Calculated properties

We ran DD-PBE0 on HSE06 geometries on Ti on Hf's site next to interstitial F in monoclinic HfO2 (space group P21/c) (charge -2, spin 1/2, about C1 symmetry, nucleus: Hf with 7 O at 2.01 to 2.32 Å, 3.72 Å from the atom with the most spin) and found that its spin density integrated over the atom's Voronoi cell is 0.004 electrons.
When the Al–Au complex (Al<sub>Si</sub>–Au<sub>Si</sub>) in Si (charge 0, spin 1, about C3v symmetry, nucleus: Au with 3 Si at 2.42 Å and 1 Al at 2.56 Å, part of the defect and with the most spin) is calculated with DD-PBE0 on HSE06 geometries (remark: the ground state is unsure), the spin density integrated over the atom's Voronoi cell is 0.286 electrons.
When a Hg substitutional on Si in 4H-SiC (4H polytype, charge -1, spin 1/2, on the hexagonal site of Si, about C1 symmetry, nucleus: Si with 4 C at 1.84 to 1.90 Å, 1.84 Å from the atom with the most spin, mean of 2 alike) is calculated with DD-PBE0 on HSE06 geometries, the spin density integrated over the atom's Voronoi cell is 0.003 electrons.
We ran HSE06 on the F–vacancy complex (F<sub>O</sub>–Va<sub>Hf</sub>) in hafnon (HfSiO<sub>4</sub>) (charge 0, spin 1/2, about C1 symmetry, nucleus: Hf with 8 O at 1.97 to 2.39 Å, 2.39 Å from the atom with the most spin) (remark: this charge is never the stable one) and found that its spin density integrated over the atom's Voronoi cell is -0.008 electrons, its atomic p spin population ρ<sub>p</sub> (PAW sphere) is -0.001 electrons and its d-orbital spin population in the atom's PAW sphere is -0.007 electrons.
When Bi on Sn's site in rutile SnO2 (space group P42/mnm) (charge 0, spin 1/2, about D2h symmetry, nucleus: Sn with 6 O at 2.06 to 2.07 Å, 4.75 Å from the atom with the most spin, mean of 4 alike) is calculated with r2SCAN on HSE06 geometries, the spin density integrated over the atom's Voronoi cell is 0.001 electrons.
When the N–S complex (N<sub>P</sub>–S<sub>P</sub>) in GaP (charge 0, spin 1/2, about Cs symmetry, nucleus: Ga with 1 N at 2.03 Å and 3 P at 2.37 to 2.40 Å, 3.33 Å from the atom with the most spin) is calculated with HSE06 (remark: this charge is never the stable one), the spin density integrated over the atom's Voronoi cell is 0.050 electrons, the s-orbital spin population in the atom's PAW sphere is 0.020 electrons, the atomic p spin population ρ<sub>p</sub> (PAW sphere) is 0.020 electrons and the d-orbital spin population in the atom's PAW sphere is 0.002 electrons.
When the In–N complex (In<sub>Ge</sub>–N<sub>Ge</sub>) in Ge (at the measured lattice, charge -1, spin 1/2, about C3v symmetry, nucleus: Ge with 4 Ge at 2.45 to 2.46 Å, 8.27 Å from the atom with the most spin, mean of 6 alike) is calculated with DD-PBE0 on HSE06 geometries (remark: the cell is far too small for this state; sensitive to the k-mesh), the spin density integrated over the atom's Voronoi cell is 0.009 electrons.
When F on O's site next to a vacancy of O in hexagonal La2O3 (space group P-3m1) (charge -1, spin 1, on the O site with 6 La at a mean 2.73 Å and the O site with 4 La at a mean 2.39 Å, about Cs symmetry, nucleus: La with 6 O at 2.38 to 2.85 Å, 3.68 Å from the atom with the most spin) is calculated with r2SCAN on HSE06 geometries, the spin density integrated over the atom's Voronoi cell is 0.093 electrons.
When a Ni substitutional on Zr in monoclinic ZrO<sub>2</sub> (charge 0, spin 1, about C1 symmetry, nucleus: Ni with 6 O at 1.86 to 2.18 Å, part of the defect and with the most spin) is calculated with r2SCAN on HSE06 geometries (remark: a lower, rearranged state exists), the spin density integrated over the atom's Voronoi cell is 0.971 electrons.
We ran PBEsol on HSE06 geometries on the Ca–Hf complex (Ca<sub>Y</sub>–Hf<sub>Y</sub>) in cubic Y<sub>2</sub>O<sub>3</sub> (charge +1, spin 1/2, on the Y site with 6 O at a mean 2.28 Å and the Y site with 6 O at a mean 2.28 Å, about C1 symmetry, nucleus: Hf with 6 O at 2.06 to 2.21 Å, part of the defect, 5.6 Å from the atom with the most spin) and found that its spin density integrated over the atom's Voronoi cell is 0.000 electrons.
When S on O's site next to a vacancy of O in α-quartz SiO2 (space group P3221) (charge -1, spin 1/2, about C1 symmetry, nucleus: Si with 3 O at 1.66 to 1.68 Å and 1 Si at 2.37 Å, 2.37 Å from the atom with the most spin) is calculated with DD-PBE0 on HSE06 geometries (remark: a lower, rearranged state exists), the spin density integrated over the atom's Voronoi cell is 0.325 electrons.
We ran PBEsol on HSE06 geometries on a Mo substitutional on Al in alpha-Al<sub>2</sub>O<sub>3</sub> (space group #167) (charge +1, spin 1, about C1 symmetry, nucleus: Mo with 6 O at 1.94 to 2.05 Å, part of the defect and with the most spin) and found that its spin density integrated over the atom's Voronoi cell is 1.498 electrons.